Calculated properties

amorphous SiO$_{2}$ with a surface OH density of 4.1 nm⁻², etch step (*O)2SiF2 + SF4(g) → (*O)SiF3 + *OSF3 (SF4 breaking the Si-O back bond; once the site has reacted with 1 HF), at the Si that starts bonded to F at 1.57, F at 1.58, O at 1.59 and O at 1.61 Å, whose 1.61 Å bond breaks, 1.45 nm² cell
functional: HSE06-D3(BJ)//r2SCAN+rVV10 with a CCSD(T) cluster correction
remark: not checked against measurements; one patch of a glass that a learned potential made; one site of one small amorphous model; the surface is metastable, as it has a lower form
adsorption energy of the pre-reaction complex (negative if exothermic): -0.57 eV
ΔE (separated reactants → product): -0.32 eV